| Formula | Case | Method | Remark | Thermochemical threshold energy at 0 K [eV] |
|---|---|---|---|---|
| gas-phase dissociative ionization e⁻ + GeMe3(acac) → GeMe2(acac)⁺ + CH3 + 2 e⁻ | acac: acetylacetonato | B2GP-PLYP-D3(BJ)//ωB97X-D3(BJ) | not checked against measurements | 7.49 |